Calculated properties

SOGGA predicts that the point defect $\mathrm{Si_{Al}}$ (next to 1 Ni and 7 Ru) in Al$_{7}$NiRu$_{6}$ (space group R$\bar{3}$, No. 148) (1 in 14) has a density of electronic states g(E) within roughly 0.4 eV on either side of the Fermi level of 0.648 states/eV per atom.

SevenNet-0 (machine-learned potential) predicts that the point defect $\mathrm{Ag_{Au}}$ in Al$_{2}$AuZr$_{2}$ (space group P4/mbm, No. 127) (1 in 8) has an energy of substitution of 0.9 eV.

OFR2 gives Al$_{4}$Pd$_{2}$LaSi (space group P4/nmm, No. 129) a density of electronic states g(E) within roughly 0.4 eV on either side of the Fermi level of 0.356 states/eV per atom.

SevenNet-l3i5 (machine-learned potential) gives the neutral point defect $\mathrm{I_{Sc}}$ (6-fold site) in NiSc$_{7}$I$_{12}$ (space group R$\bar{3}$, No. 148) (40-atom cell, from the pure elements) a defect formation energy of 1.1 eV.